DFT results

[PBEsol ΔSCF on r²SCAN+rVV10 geometries] bare r-TiO2(110) (rutile phase), C atom (in C5H7O2; bonded to O and 2 C; one of 2 alike) of reacted acetylacetone (enol) (split into C5H7O2 (on Ti) and H (on O)), coverage 0.87 per nm² (remark: other products may be lower): EB(C 1s) (adsorbate-free surface E_vac = 0, calibrated to one experimental line) = 292.79 eV